Calculations on SrAs3 in C2/m with r2SCAN+rVV10 yield a mean on site force constant (Sr) of 67 N/m and a mean on site force constant (As) of 127 N/m.
With r2SCAN, we obtain for the Ti 2p core level of N$_8$Ti$_7$V in #225 (reference: titanium, in space group 194) a binding energy from the Fermi level of 454.81 eV, a binding energy shift of 1.01 eV, an initial state part of the shift of 1.10 eV and a screening part of the shift of -0.09 eV.